Formula, Space group, Case, lab value, Method, Density of states within about 0.2 eV of the Fermi level [states/eV per atom], Spin polarisation near the Fermi level [%], Largest spin moment on one atom [μB]
corundum V2O3, R-3c, -2% biaxial strain in the (11-20) plane, unstrained V2O3 (R-3c): ordered moment 1.2 μB (for V), mBEEF, 0.471, 99.89, 1.953